Q: What does r2SCAN+rVV10 give for the ligand transfer F* + SiBr4 → Br* + SiFBr3, which hands Br to a top In atom (originally bonded to 3 O and 3 F) on fluorinated bixbyite In2O3(111), with 3.4 F per nm² (1.78 nm² cell)?
A: The length of the Br–In bond formed in the reaction, in the product geometry is 2.75 Å.